Calculated properties

| formula | space group | method | Mn 3d partial density of states at the Fermi level per eV per Mn atom | Ni 3d partial density of states at the Fermi level per eV per Ni atom | Si 3p partial density of states at the Fermi level per eV per Si atom |
|---|---|---|---|---|---|
| Mn4Ni5Si3 | Amm2 | r2SCAN | 0.40 | 0.50 | 0.27 |